DFT results

Mo (Im-3m), neutral Mo vacancy, 32-atom cell by DFT (PBEsol) -> average outward displacement of the defect's nearest neighbors -0.014 Å, largest host-atom relaxation distance 0.031 Å
tetragonal GeO4Sn (I-4m2) by DFT (PBEsol) (remark: doubtful) -> orientationally averaged effective hole mass (harmonic average) 2.921 m0